According to HSE06, ZnCd$_{4}$SeS$_{4}$ in #1 has a mean S–neighbor distance (4 nearest neighbors) of 2.515 angstrom. At the optB86b-vdW level, SbAs$_{2}$Se$_{6}$ in #15 shows a mean density of states in a window of roughly ±0.4 eV centred on E$_{F}$ of 0.309 states/eV per atom. According to PBEsol, Cr$_\text{Nb}^{0}$ in Nb$_{2}$Cr$_{3}$Si in #194 (periodic cell with 36 atoms) has a mean density of states in a window of roughly ±0.4 eV centred on E$_{F}$ of 0.665 states/eV per atom. At the r2SCAN level, Ni$_\text{Pd}^{0}$ (next to 3 Ni and 9 Pd) in Pd$_{4}$Ni in #166 (periodic cell with 35 atoms) shows an average outward displacement of the defect's nearest neighbors of -0.039 angstrom and a maximum change in position of a host atom of 0.075 angstrom. At the PBEsol level, RhCoP in #129 shows a K$_{0}$ of 261 GPa. At the r2SCAN level, the Zr$_{2}$Sn (001) surface in #62 (4.6 Å thick layer) shows a surface energy of 1.69 J/m². According to SCAN+rVV10, W$_\text{Cr}$ in C11b Cr$_{2}$Al in #139 (1-in-18 replacement) has a mean density of states in a window of roughly ±0.4 eV centred on E$_{F}$ of 0.699 states/eV per atom. At the LDA level, the NbMn$_{2}$ Laves phase (10$\bar{1}$0) surface (8.2 Å thick layer) (remark: doubtful: it includes the strain energy of another functional's geometry) shows a surface energy of 3.66 J/m². According to HISS, FeCo$_{2}$B in #62 (remark: doubtful: the cells may be in different spin or electronic states, so their differences needn't come from the stated change) has a total magnetic moment per atom of 1.50 μ_B/atom. According to r2SCAN, Ni$_\text{i}^{0}$ in nickelous sulfate (NiSO$_{4}$) in #63 (periodic cell with 36 atoms) (remark: not the ground state) has a total magnetization of the cell of 12 μB and a largest local spin magnetic moment μ$_{spin}$ of 1.594 μB. According to r2SCAN+rVV10, O$_\text{i}^{0}$ in Hg$_{2}$Zn$_{2}$OF$_{6}$ in #227 (periodic cell with 44 atoms) has a theoretical largest spacing between adjacent energy levels near the Fermi level of 1.035 eV and a theoretical HOMO-LUMO gap of 1.035 eV. At the optB86b-vdW level, In substituting for Sn in ZnSnAsSb in Cc (1 in 8) (remark: doubtful: it includes the strain energy of another functional's geometry) shows a substitutional energy of 0.13 eV. At the BEEF-vdW level, aluminium orthovanadate (AlVO$_{4}$) in #12 (remark: doubtful) shows a hole effective mass m$_{h}$* harmonically averaged over directions of 3.358 m₀. At the r2SCAN level, the Mg$_{8}$Pt$_{2}$Ni (110) surface in #12 (8.5 Å thick layer) shows a nearest-neighbor distance averaged over all atoms of 2.608 angstrom, a height difference between the highest and lowest nuclei in the film of 7.955 angstrom and a minimum distance between any two atoms of 2.581 angstrom. According to PET-OMat-S (machine-learned potential), Cs$_{2}$MgFeH$_{6}$ in #164 has a C44 of 1.05 GPa, a highest Gamma-point phonon wavenumber of the calculated cell of 1562 1/cm, a ν (Hill average) of 0.314, a polycrystalline longitudinal sound velocity of 2.938 km s⁻¹, a transverse acoustic velocity v$_{T}$ in polycrystalline form of 1.531 km s⁻¹ and a θ$_{D}$ from the mean sound velocity of 198.2 K. According to HSE06, Hg$_\text{Ag}$ in Ag$_{2}$MnF$_{5}$ in #15 (1-in-8 replacement) has a unit cell dimension a of 11.20 angstrom, a cell parameter along the b axis of 5.809 angstrom, a unit cell dimension c of 8.050 angstrom, a mean dopant-site bond length (CN = 8) of 2.979 angstrom and a ΔV$_{atom}$/V$_{atom}$ of 3.428 %.